r2SCAN+D3(BJ)-ATM run on MgCd3Se2S2 in Cmm2 finished: hole mass (harmonic mean over directions) = 0.426 m_e, highest zone-centre vibration of the computed cell = 332.8 cm⁻¹, energy of mixing from MgCd3S4 and MgCd3Se4 in the P-43m structure = 5.713 meV/atom
GLLB-SC run on MgCd2S3 in P3m1, +1.2% biaxial strain in the (0001) plane finished: hole mass (harmonic mean over directions) = 0.500 m_e